According to DD-PBE0 on HSE06 geometries, the Al$_{In}$–N$_{O}$ pair in c-In$_2$O$_3$ (charge 0, spin 1/2, on the In site with 6 O at a mean 2.18 Å, about C1 symmetry, nucleus: In with 5 O at 2.11 to 2.22 Å and 1 N at 2.47 Å, 2.47 Å from the atom with the most spin) (remark: the isotropic part lacks core polarization) has a ¹¹⁵In isotropic hyperfine constant of -173 MHz and an axial hyperfine parameter b for indium-115 (with A∥ = a + 2b) of 17.9 MHz. At the r²SCAN on HSE06 geometries level, O on P's site next to Si on In's site in zinc-blende InP (F-43m) (charge +1, spin 1/2, about Cs symmetry, nucleus: In with 1 O at 2.27 Å and 3 P at 2.55 to 2.65 Å, 4.02 Å from the atom with the most spin) (remark: this charge is never the stable one; the isotropic part lacks core polarization; in a test radical the isotropic part was over 25% off the all-electron value) shows a ¹¹⁵In isotropic hyperfine constant of 149 MHz and an axial hyperfine parameter b for indium-115 (with A∥ = a + 2b) of 10.9 MHz. At the DD-PBE0 on HSE06 geometries level, the Li$_{Zn}$–Mg$_{Zn}$ pair in GaInO$_4$Zn (P2/m) (Ga and Zn ordered in rows, charge 0, spin 1/2, about C1 symmetry, nucleus: In with 6 O at 2.14 to 2.26 Å, 3.11 Å from the atom with the most spin) (remark: the isotropic part lacks core polarization) shows a ¹¹⁵In isotropic hyperfine constant of -14.9 MHz and an axial hyperfine parameter b for indium-115 (with A∥ = a + 2b) of -0.53 MHz. According to HSE06, an In$_{Hf}$ center in o-HfO$_2$ (Pca2$_1$) (charge +1, spin 1, about C1 symmetry, nucleus: In with 7 O at 2.06 to 2.44 Å, part of the defect, 2.33 Å from the atom with the most spin) (remark: a lower, rearranged state exists; the electron may be partly the host's own; the isotropic part lacks core polarization) has a ¹¹⁵In isotropic hyperfine constant of -84.8 MHz and an axial hyperfine parameter b for indium-115 (with A∥ = a + 2b) of 1.09 MHz. According to r²SCAN on HSE06 geometries, the Au$_{Si}$–In$_{Si}$ pair in Si (charge +1, spin 1/2, about Cs symmetry, nucleus: In with 3 Si at 2.54 to 2.55 Å and 1 Au at 2.73 Å, part of the defect, 4.03 Å from the atom with the most spin) (remark: the isotropic part lacks core polarization; in a test radical the isotropic part was over 25% off the all-electron value) has a ¹¹⁵In isotropic hyperfine constant of -63.2 MHz and an axial hyperfine parameter b for indium-115 (with A∥ = a + 2b) of 12.5 MHz. At the DD-PBE0 on HSE06 geometries level, the In$_{Ga}$–Mn$_{Ga}$ pair in GaN (charge +2, spin 1, about C1 symmetry, nucleus: In with 4 N at 2.08 to 2.18 Å, part of the defect, 3.25 Å from the atom with the most spin) (remark: the isotropic part lacks core polarization) shows a ¹¹⁵In isotropic hyperfine constant of 42.1 MHz and an axial hyperfine parameter b for indium-115 (with A∥ = a + 2b) of 3.41 MHz.